Simulation summary

At the DFT-r2SCAN level, Sr2Zn3Ga5 (No. 72) shows an unscreened plasma frequency of 4.92 eV, a v_F,rms of 7.79 ×10⁵ m/s, a λ × ρ_0 of 16.8 ×10⁻¹⁶ Ω m², a smallest intraband plasma frequency of 4.65 eV, a maximum Drude plasma frequency of 5.22 eV and a ρλ product along the best axis of 15.3 ×10⁻¹⁶ Ω m². At the DFT-r2SCAN level, ZnIn4Ga3 (No. 12) shows an unscreened plasma frequency of 7.67 eV, a v_F,rms of 11.4 ×10⁵ m/s, a λ × ρ_0 of 10.0 ×10⁻¹⁶ Ω m², a smallest intraband plasma frequency of 6.58 eV, a maximum Drude plasma frequency of 8.30 eV and a ρλ product along the best axis of 8.83 ×10⁻¹⁶ Ω m².